| crystal | symmetry | system | method | remark | result |
|---|---|---|---|---|---|
| Mo2C | Pbcn, orthorhombic | Be-for-Mo substitution, Δμi ≤ 0 and vacancy E_f ≥ 0 as the only bounds on the rich limits, no limits from other compounds | RPBE on r2SCAN geometries | not checked against measurements | heat of solution of bulk beryllium at the Mo-rich limit 1.24 eV; heat of solution of bulk beryllium at the C-rich limit 0.97 eV |
| bare RuAl(110) | - | ordered monolayer of the thiol C11H25NS (R-SH → RS* + ½ H2, R = 11-aminoundecyl), 5.32 molecules per nm², 2 per cell | rev-vdW-DF2 | r2SCAN+rVV10's magnetism here may be an artefact | gauche defect count of the molecular tails 0 per cell; mean number of adsorbate–substrate bonds 2 per molecule; average S–Ru bond length (molecule–surface) 2.35 Å |
| ZrHfO4 | Pc, monoclinic | Au-for-Hf substitution, polar orthorhombic phase, alternating Hf/Zr (001) layers, charge state 0, S = 1/2, approximately C1 symmetry | HSE06 | - | total spin-up minus spin-down population of the Au atoms 0.34 electrons; total spin-up minus spin-down population of the Hf atoms 0.00 electrons; total spin-up minus spin-down population of the O atoms 0.67 electrons; total spin-up minus spin-down population of the Zr atoms -0.01 electrons |
| a single Ru adatom at an A step (with a square microfacet), with Ge in every third site of its edge, of Ru(0001) | - | - | PBEsol | the same calculation in r2SCAN+rVV10 missed its lab check on barriers; functionals disagree on its spin; the added element's arrangement is assumed | step-descent barrier by exchange, from the upper step edge 0.581 eV; additional step-edge barrier for exchange descent, taken as descent saddle energy minus terrace saddle energy 0.069 eV |
| Ir–acac bond scission in Ir(acac)(CO)2* yielding Ir(CO)2* + acac* on Ir(211) precovered by 4.4 Al per nm² | - | 1.82 nm² cell, acac: acetylacetonate | harmonic transition-state theory on rev-vdW-DF2 | this method missed its lab check on clean surfaces' barriers; no saddle, as the path falls straight to the products; may be too fast, as any rise to the separated fragments isn't counted | log10 γ at 300 °C, γ = reaction probability per gas-surface collision 0.0 |
| a 5-atom Pd cluster on θ-TaN(0001), with a full layer of NH in the places of the next N | - | lowest flat-lying form | PBEsol | a lower flat form between the capping groups may have been missed; an idealized termination | minimum intra-cluster Pd-Pd bond length 2.53 Å; shortest interatomic distance to H in the surface 1.93 Å; total Bader charge of the cluster -0.44 e; cluster-projected net spin moment, Hirshfeld scheme 1.1 Bohr magnetons; cluster adhesion energy referenced to the unrelaxed gas-phase cluster in its supported shape (positive means bound) 1.69 eV |
| La on Si's site near the interface of amorphous La2O3 on amorphous SiO2 | - | 3.0 Å into the amorphous SiO2 from interface 1, at a site bonded to 4 O, Fermi level at the VBM of amorphous La2O3, against double hcp La and Si | HSE06 | one site in one model; includes a wider rearrangement of the stack; not converged with the cell's size; a hybrid's energy for a metal is a doubtful reference; not checked against measurements | defect formation energy in charge state -1 1.24 eV |
| V_P-F complex near the interface of Al2O3 on In-terminated InP(001) | - | 2.0 Å beneath interface 1 in InP, upper cation-terminated (001) InP–Al2O3 interface | HSE06 | one site in one model; not checked against measurements | binding energy Eb referenced to an isolated F atom, positive for a bound state, with the defect charge unchanged at +2 5.52 eV |
| gallium zinc oxide (amorphous, 1 Ga per 1 Zn) | - | Ga atom (bonded to 4 O; 2.25 Å from the defect) at an O vacancy (charge +2; the missing O was bonded to 3 Ga; nearest metals Ga at 1.8 Å, Ga at 1.8 Å, Ga at 2.3 Å, Zn at 3.3 Å and Zn at 3.4 Å) | LAK on r2SCAN geometries | such values missed their lab check; a learned potential made the glass; includes a lasting rearrangement of the glass | C_Q(⁷¹Ga) 15.2 MHz |
| clean (010) face of beta-Ga2O3 | - | etch step SOCl2(g) → Cl (on 2 Ga) + SOCl (on 1 Ga and 1 O) (SOCl2 breaking its S-Cl bond), periodic slab with a lateral area of 1.37 nm² | RPBE//r2SCAN+rVV10 | not checked against measurements; the surface is metastable, as it has a lower form | E(TS) − E(adsorbed reactants) 0.03 eV; relative TS energy (separated reactants = 0) -0.07 eV; Ea (reverse) 1.38 eV |
| atomic P on the Si-terminated IrSi(011) surface | - | axes b < a < c, 1.3 P atoms/nm², most stable site | r2SCAN+rVV10 on rescaled rev-vdW-DF2 geometries | the same calculation in rev-vdW-DF2 missed its lab check on pure metals | P chemisorption energy (gas ref. PH3 − 3/2 H2, exothermic negative) -0.83 eV |
| wurtzite GaN | - | complex of a N vacancy defect and a P-for-N substitution, spin magnetic moments of 1 and 0 μB in charge states +2 and +1, respectively | r2SCAN | one charge is never the lowest (negative U); one charge would lose its carrier to a band; this method missed its lab check | (2+/1+) level relative to the valence band maximum -0.13 eV; (2+/1+) level's depth below the conduction band minimum 2.49 eV |
| cleavage of the Ge–Si bond by HF in water for the GeH2F-SiH3 cluster model of SiGe | - | explicit solvation by 3 extra waters, 1 molar etchant, direct channel, not via an adduct | ωB97M-V/SMD//B3LYP-D4 | this method missed its lab check | electronic energy of the pre-reaction complex with respect to the separated reactants -26.1 kJ/mol; electronic energy of the transition state relative to the separated reactants, Ge-F forms, Ge-Si breaks and 3 H transfers 120.2 kJ/mol; electronic energy of the post-reaction complex with respect to the separated reactants -53.9 kJ/mol |
| W5Si3 | I4/mcm | interstitial W, in an open site, not as a dumbbell, lowest such form found | RPBE + dilute-defect thermodynamics with r2SCAN vibrations | not checked against measurements | log10 of the equilibrium defect concentration per lattice site at 400 °C in the stoichiometric crystal -38.1; log10 of the equilibrium defect concentration per lattice site at 400 °C with 0.2 at.% excess Si -39.4; log10 of the equilibrium defect concentration per lattice site at 400 °C with 0.2 at.% excess W -37.6 |
| gaseous InCl2(dmae) | - | name: dichloro(2-dimethylaminoethoxo)indium | binary-encounter-Bethe (BEB) theory on G0W0 levels//ωB97X-D3(BJ) | this method missed its lab check | maximum total electron-impact ionization cross section 25.6 Å² |
| Al-doped wurtzite ZnO with Al on 12.5% of cation sites and charge-compensating vacancies on 6.25% of cation sites | - | zero stress, single Zn39Al6O48 SQS, lowest-energy unconstrained switching path found, 48 f.u. reversed | r2SCAN+rVV10 | - | saddle-point volume per cation site 23.27 Å³; lattice parameter ratio c/a of the transition-state structure 1.605; calculated Eg (at the transition state) 1.56 eV |